Compound	Symmetry	Method	Longitudinal piezoelectric e constant maximised over direction [C m⁻²]	Piezoelectric coefficient d$_{33}$ maximized over crystal orientation [pC/N]	Maximum piezoelectric strain constant in shear [pC/N]	Magnitude of the hydrostatic piezoelectric strain constant [pC/N]	Maximum longitudinal piezoelectric voltage coefficient g$_{33}$* [mV m/N]	max. coupling kt² [%]
CaAu2F8	I422	r2SCAN	0.00	0.0	0.4	0.0	0.0	0.0